HfZrO4 (Cmmm), Li on Hf's site by r²SCAN (remark: this charge state isn't settled) => Li local moment for q = 0 (PAW sphere) 0.00 Bohr magnetons